When the reaction Hf(MeCp)2Me2 → Hf(MeCp)2Me* + Me* (Hf(MeCp)2Me2 = dimethylbis(methylcyclopentadienyl)hafnium) at a full inhibitor layer of aniline (bound by aniline → C6H6N* + ½ H2; 5.4 per nm²) on bare (111) face of copper (at a gas pressure of 10 Pa, in a 1.48 nm² simulation cell) is calculated with transition-state theory on rev-vdW-DF2//r2SCAN+rVV10 (remark: not checked against measurements; a higher saddle may lie on the way; a surface atom is drawn up, over an unknown barrier; from a constrained structure, not a true saddle; with estimated vibrations), the decadic logarithm of the rate coefficient in s⁻¹ for reaction out of the adsorbed state at 250 °C is -15.0.
We ran transition-state theory on optB88-vdW//r2SCAN+rVV10 on the reaction MoCl5 → MoCl4* + Cl* at a full inhibitor layer of aniline (bound by aniline + OH* → C6H6N* + H2O; 4.6 per nm²) on hydroxylated m-HfO<sub>2</sub>(-111) (2.3 terminal OH/nm², 2.3 bridging OH/nm²) (at a gas pressure of 10 Pa, in a 1.31 nm² simulation cell) (remark: not checked against measurements; from a constrained structure, not a true saddle; with estimated vibrations) and found that its decadic logarithm of the rate coefficient in s⁻¹ for reaction out of the adsorbed state at 400 °C is -35.1.
When the reaction O-H* + HfCp(NMe2)3 → O-Hf(C5H5)(NMe2)2* + HNMe2 (HfCp(NMe2)3 = (cyclopentadienyl)tris(dimethylamido)hafnium) at a full inhibitor layer of (dimethylamino)dimethyl(octyl)silane (bound by SiMe2(nOct)(NMe2) + H* → SiC10H23* + C2H7N; 2.8 per nm²) on amorphous SiO<sub>2</sub> with 4.1 OH/nm² (at a gas pressure of 10 Pa, in a 1.45 nm² simulation cell) is calculated with transition-state theory on HSE06-D3(BJ)//r2SCAN+rVV10 (remark: not checked against measurements; from a constrained structure, not a true saddle; one patch of a glass that a learned potential made; the slab has a lower form; with estimated vibrations), the decadic logarithm of the rate coefficient in s⁻¹ for reaction out of the adsorbed state at 250 °C is -38.6.
When the reaction [C5H4N]* + Ru(tmm)(CO)3 → [C5H4N]Ru(tmm)(CO)2* + CO (Ru(tmm)(CO)3 = tricarbonyl(trimethylenemethane)ruthenium) at a full inhibitor layer of pyridine (bound by pyridine → C5H4N* + ½ H2; 4.7 per nm²), less one molecule per cell, on bare (110) face of tungsten (at a gas pressure of 10 Pa, in a 1.48 nm² simulation cell) is calculated with transition-state theory on r2SCAN+rVV10 (remark: not checked against measurements; a structure isn't fully relaxed; an upper limit; from a constrained structure, not a true saddle; the true top may be higher; with estimated vibrations), the decadic logarithm of the rate coefficient in s⁻¹ for reaction out of the adsorbed state at 250 °C is 0.9.
We ran transition-state theory on optB88-vdW//r2SCAN+rVV10 on the reaction [C6H5O]* + MoCl5 → Cl* + [C6H5O]MoCl4 at a full inhibitor layer of phenol (bound by phenol → C6H5O* + ½ H2; 5.6 per nm²), less one molecule per cell, on bare TiN(100) (1.78 nm² cell, gas at 10 Pa) (remark: not checked against measurements; each molecule is taken to wait as the bound ion; from a constrained structure, not a true saddle; its electronic state is in doubt; the adsorbed precursor is ionized, so this holds only at about one per cell; the top may be a constrained point on the way into the layer; with estimated vibrations) and found that its decadic logarithm of the rate coefficient in s⁻¹ for reaction out of the adsorbed state at 400 °C is -4.0.
When the reaction [C8H17S]* + HfCp(NMe2)3 → NMe2* + [C8H17S]Hf(C5H5)(NMe2)2 (HfCp(NMe2)3 = (cyclopentadienyl)tris(dimethylamido)hafnium) at a full inhibitor layer of 1-octanethiol (bound by OctSH → C8H17S* + ½ H2; 5.7 per nm²), less one molecule per cell, on bare (0001) face of ruthenium (at a gas pressure of 10 Pa, in a 1.57 nm² simulation cell) is calculated with transition-state theory on rev-vdW-DF2//r2SCAN+rVV10 (remark: not checked against measurements; from a constrained structure, not a true saddle; the reference layer relaxed to a lower form; with estimated vibrations), the decadic logarithm of the rate coefficient in s⁻¹ for reaction out of the adsorbed state at 250 °C is -47.8.